Calculated properties

Crystal & Space group & System & Functional & Remark & Result \\
\hline
Ir-Co compound IrCo$_5$ & No. 189 & - & PBEsol+DMFT & - & maximum long-time d-shell magnetic moment in the paramagnetic phase 0.647 μ_B; largest instantaneous d-shell magnetic moment 1.600 μ_B; effective mass enhancement 1.863 \\
Nb-Ir-In compound Nb$_2$Ir$_2$In & No. 127 & (100) surface plane, 11.5 Å thick & rev-vdW-DF2 & - & N(E) within ~0.2 eV of E$_F$ 0.818 states/eV per atom \\
palladium platinum germanide PdPtGe & No. 129 & (100) surface plane, 5.7 Å thick & HSE06 & doubtful: it includes the strain energy of another functional's geometry & E$_{surf}$ 1.40 J/m² \\
GaAl2P2Sb & Cm & (010) surface, 8.0 Å film & r2SCAN+SOC & - & electron affinity χ 4.12 eV \\
Hf-Pd-Cu compound Hf$_2$PdCu$_2$ & No. 127 & Ag replacing Pd (AgPd), sublattice concentration 1/6 & optB86b-vdW & doubtful: it includes the strain energy of another functional's geometry & energy of substitution 1.04 eV \\
PdP$_2$S$_6$ & No. 5 & nanosheet, 1L nanosheet & r2SCAN+D3(BJ) & - & electron affinity χ 5.50 eV \\
iron aluminum silicide Fe$_{14}$AlSi & No. 123 & neutral Fe vacancy (VFe) (site 4 of 5), supercell size: 32 atoms, reference: pure elements & BEEF-vdW & doubtful: it includes the strain energy of another functional's geometry & energy of formation 2.15 eV \\
molybdenum gallium carbide Mo$_2$Ga$_2$C & No. 194 & - & GAM & - & enthalpy of formation -0.04 eV/atom \\